DFT results

According to r2SCAN+rVV10, the reaction SiH3CH3(g) → SiH3* + CH3* (dissociative adsorption) at two bonded surface atoms (bare Si and bare Si) on hydrogen-passivated silicon (110) surface outside the reaction site (1.25 nm² cell) has a d(Si–Si) at the TS (bond formed) of 2.78 Å, a R(C-Si) in the transition-state geometry, new bond of 2.09 Å, a R(Si-C) in the transition-state geometry, bond broken of 2.14 Å and a lower bound on the magnitude of the imaginary frequency at the transition state of 415 1/cm.